Computed values

Task: estimate the r2SCAN+SOC result for Ti2W2Cu3 (P3m1) (remark: doubtful: it includes the strain energy of another functional's geometry).
Answer: formation energy from the elements 0.07 eV per atom

Task: estimate the vdW-DF2 result for MgAg2SnSe4 (I-42m).
Answer: formation energy from the elements -0.54 eV per atom

Task: estimate the SCAN result for Al2 Ta2 W3 (R-3m, no. 166).
Answer: formation energy from the elements -0.02 eV per atom

Q: What does MS2 give for Cd1 Sb1 Ti4 (P-6m2, no. 187) (remark: doubtful: it includes the strain energy of another functional's geometry)?
A: The formation energy from the elements is -0.25 eV per atom.